Simulation summary

At the BEEF-vdW level, a neutral K interstitial in K2CdSnS4 in C2 (32-atom cell, from the pure elements) (remark: doubtful: it includes the strain energy of another functional's geometry) shows a formation enthalpy of 0.35 eV. At the r2SCAN+D4 level, neutral Li at an interstitial site in AsNaSr in F4̄3m, No. 216 (pure-element reservoirs, 24-atom supercell) (remark: doubtful: it includes the strain energy of another functional's geometry) shows a formation enthalpy of 0.95 eV. At the r2SCAN+D4 level, the neutral S vacancy (site 6 of 7) in Cd₅S₇SeZn₃ in P3m1, No. 156 (pure-element reservoirs, 48-atom supercell) (remark: doubtful: it includes the strain energy of another functional's geometry) shows a formation enthalpy of 2.97 eV. At the DFT (r2SCAN) level, the neutral Cs vacancy in CsO₆Te₂ in Fd3̄m, No. 227 (pure-element reservoirs, 36-atom supercell) shows a formation enthalpy of 3.92 eV.